Within GGA-PBEsol, In₂Ga₄O₉ in P3̄c1, No. 165 is found to have a net spin moment of 0.0 μB/atom.
Rb₃In₂Sb₃ in Cmcm, No. 63 was studied in r²SCAN, where its surface energy weighted by Wulff facet area fractions equals 0.19 J m⁻², its proportion of the equilibrium particle surface occupied by the dominant facet type equals 51 %, its flatness of the equilibrium crystal shape equals 2.254, its elongation of the equilibrium morphology equals 1.54, its ECS sphericity equals 0.78 and its nanoparticle formation energy (size 5 nm) equals -0.439 eV/atom.
stannite Ag₂ZnSiS₄ was studied in r²SCAN, where its modulus of rigidity (G) equals 22 GPa and its E equals 59 GPa.
CdGeP₂ chalcopyrite was studied in HSE06+D3, where its net spin moment equals 0.0 μB/atom.